Computed values

| Crystal | Space group | Functional | Remark | Energy of mixing from Ta3Nb3Sn2 and Ta3Zr3Sn2 in the Pmm2 structure [meV/atom] |
|---|---|---|---|---|
| orthorhombic Sn2Nb2ZrTa3 | Pmm2, #25 | DFT-PBE | doubtful: it includes the strain energy of another functional's geometry | 19.42 |